compound, symmetry, theory, peak center of the strongest Raman line [cm⁻¹], area percentage of the strongest Raman peak, scattering efficiency of the strongest Raman-active phonon [×10⁻⁹ per cm per sr], Raman scattering efficiency dS/dΩ summed over all modes [×10⁻⁹ per cm per sr], Tr(ε_∞)/3
CdMg₂Se₅Zn₂, "Imm2, orthorhombic", r2SCAN+rVV10 and r2SCAN, 64, 21, 37, 180, 5.43
LaO₃Tm, "Pnma, orthorhombic", r2SCAN meta-GGA, 370, 14, 60, 420, 4.26
HfPd₄Sb₄Ti₂, "I4̄2m, tetragonal", r2SCAN meta-GGA, 168, 20, 2800, 14000, 19.31
Ca₁₀O₂₅V₆, "P6̄, hexagonal", r2SCAN meta-GGA, 882, 26, 180, 720, 3.36
Ba2Mg(BO3)2, R-3m, r2SCAN meta-GGA, 62, 59, 110, 180, 3.27
Ba5Bi2O10, Cc, r2SCAN meta-GGA, 624, 31, 960, 3200, 4.10
AgGaSSe, "Cc, monoclinic", r2SCAN meta-GGA, 210, 45, 2900, 6400, 6.93
LiC₃O₃N₃H₃Cl, "R3m, rhombohedral", r2SCAN+rVV10 and r2SCAN, 117, 31, 150, 490, 2.57